Q: What does r2SCAN meta-GGA give for Sb_Co in epsilon-Co3N (1 of 18 replaced) (remark: doubtful)?
A: The cell length c is 4.300 angstrom, the doped-site bond distance d_avg, averaged over the 2 nearest neighbours is 2.485 angstrom and the relative change in volume per atom is 6.213 %.

Q: What does HSE06+D3 give for a sheet of InGaSeTe in P3m1 (1 layer)?
A: The theoretical energy gap is 1.24 eV.

Q: What does MACE-MPA-0 (machine-learned potential) give for Co3Ag in P-6m2?
A: The lowest Γ-point phonon frequency excluding acoustic modes (imaginary reported as negative) is 54.06 cm-1.

Task: estimate the N12-SX result for the (110) face of sodium silver chloride Na2AgCl3 in No. 139 (11.1 Å slab) (remark: doubtful: it includes the strain energy of another functional's geometry).
Answer: surface formation energy 0.15 J/m2

Q: What does r2SCAN meta-GGA give for the Ca-Ag-Zn compound CaAg4Zn2 in No. 139?
A: The V/N is 18.3 Å^3/atom.

Q: What does r2SCAN+SOC give for Pd_Cu in strontium copper oxide SrCuO2 in No. 63 (1 of 8 replaced) (remark: doubtful: it includes the strain energy of another functional's geometry)?
A: The substitution energy is 0.50 eV.

Q: What does WC give for the (10-11) face of Ru-Ni-Cu compound RuNi2Cu2 in No. 166 (8.8 Å slab)?
A: The DOS within ~0.2 eV of EF is 1.204 states/eV per atom.

Task: estimate the optPBE-vdW result for the (0001) surface of Ba3MnN3 in P63/m (10.9 Å film).
Answer: theoretical energy gap 0.00 eV